DFT results

K2RbFrBr2Cl2 (P2/m) / LAK (remark: doubtful: it includes the strain energy of another functional's geometry) / alloy formation enthalpy from the P2/m parent compounds FrRbK2Cl4 and FrRbK2Br4 5.281 meV per atom